Task: estimate the HSE06 hybrid DFT result for Eu2ZnCu3Ga4 (#8) (remark: doubtful: it includes the strain energy of another functional's geometry).
Answer: energy of mixing from EuCu2Ga2 and EuZn2Ga2 in the P4/nmm structure -0.908 meV/atom